Crystal, Symmetry, Case, Theory, Remark, Result
low-density a-InGaZnO4 (ρ = 5.53 g/cm³), -, "O atom (bonded to 2 In and 2 Ga; 2.75 Å from the defect) at an O vacancy holding one H (charge -1; as H on metal; the missing O was bonded to 1 In and 2 Ga; nearest metals Ga at 1.6 Å, In at 2.1 Å, Ga at 2.5 Å, Zn at 3.4 Å and In at 3.5 Å)", DFT-r2SCAN, "such values missed their lab check; a learned potential made the glass; metals trap two of the electrons, and in HSE06 such forms are almost never as stable as charge +1; includes a lasting rearrangement of the glass", quadrupole coupling C_Q of ¹⁷O 2.30 MHz; field-gradient asymmetry η 0.33
silicon, Fd-3m, "In replacing Si at the 90° Lomer dislocation, Burgers vector 1/2⟨110⟩, line along ⟨110⟩, glide plane (001), core structure: 5/7 ring, one defect per 15.4 Å of line", DFT-r2SCAN, this method missed its lab check; the crystal between the cell's cores is strongly sheared, "binding energy to the dislocation (positive if they attract, Fermi level 0.21 eV above the valence band) 1.50 eV; binding energy to the dislocation (positive if they attract, Fermi level 0.54 eV above the valence band) 1.50 eV"
cubic boron nitride, -, Cl interstitial, DD-RSH-CAM, a lower state may be missing; not converged with the cell's size; this method missed its lab check, transition level above valence band (0/-1) 4.89 eV; transition level below conduction band (0/-1) 1.65 eV
"Te–Re pair (neutral atoms, isolated)", -, "lowest electronic state located, positive if the negative end points away from Re", scalar-relativistic r2SCAN, -, dipole moment (0.4 Å apart) 2.02 D; dipole moment (0.45 Å apart) 2.12 D; dipole moment (0.5 Å apart) 4.04 D; dipole moment (0.6 Å apart) -0.79 D; dipole moment (0.7 Å apart) -4.14 D; dipole moment (0.8 Å apart) -3.69 D
CH3NHCH2_ads on iridium (111), -, -, r2SCAN+rVV10//rev-vdW-DF2, the same calculation in rev-vdW-DF2 missed its lab check, "formation energy (against CH4(g), NH3(g) and H2(g)) 0.58 eV"
alpha-quartz silica, -, "O vacancy defect neighboring C replacing Si, charge -1, spin 1/2, about C1 symmetry, nucleus: O with 2 Si at 1.62 to 1.65 Å, 3.08 Å from the atom with the most spin", r2SCAN on HSE06 geometries, -, quadrupole coupling eQVzz/h of ¹⁷O -6.08 MHz; net spin on the atom (in its Voronoi cell) 0.009 electrons
"HF/hydroxylated β-Ga2O3(010) (HF coverage 0.7 nm⁻², initial terminal OH 5.8 nm⁻², initial bridging OH 5.8 nm⁻²)", -, 1.37 nm² surface cell, r2SCAN+rVV10, -, mean Bader charge (added H bonded to 1 O) 0.63 e; mean H-O bond length (added H bonded to 1 O) 0.973 Å
net ALD cycle MoCl5 (g) + 5/3 (CH3)3CNH2 (g) → Mo (s) + 5/3 CH3C(CH2)CH3 (g) + 5/6 N2 (g) + 5 HCl (g), -, -, rev-vdW-DF2, "this method missed its lab check, putting depositions too far uphill", electronic reaction energy 3.23 eV; reaction free energy with each gas at 1 bar (200 °C) -0.66 eV; reaction free energy with each gas at 1 bar (300 °C) -1.33 eV; reaction free energy with each gas at 1 bar (400 °C) -2.00 eV
"missing O atom with 2 H atoms added, near the boundary of amorphous SiO2 on amorphous InGaZnO4", -, "within non-crystalline InGaZnO4, 2.2 Å from interface no. 1", DFT-HSE06, one site in one model; the passivant doesn't stay bonded at the defect; includes a wider rearrangement of the stack; an unsure charge correction; not checked against measurements, binding energy (positive if bound) relative to 2 separate atoms of interstitial H 6.0 Å into the amorphous InGaZnO4 (Fermi level at the CBM of amorphous InGaZnO4) 0.26 eV
clean (10-10) facet of AlN, -, "ordered monolayer of the thiol C12H26S (R-SH → RS* + H*, R = dodecyl, H* on a surface anion), surface density 2.59 molecules per nm², 2 in each cell", rev-vdW-DF2, this kind of calculation missed its lab check; such changes were mostly too negative, "change in work function on coating (the step in the vacuum level, with no band bending) -0.69 eV"
BuNH2 adsorbed on bare W(110), -, "intact molecule, surface coverage 0.88 nm^-2", r2SCAN+rVV10, this method missed its lab check, adsorption energy (negative if bound) -1.78 eV
gas-phase reaction PMe3 → PMe2 + Me, -, -, CCSD(T)//PBE0-D3(BJ), -, bond dissociation enthalpy at 298 K 305.5 kJ/mol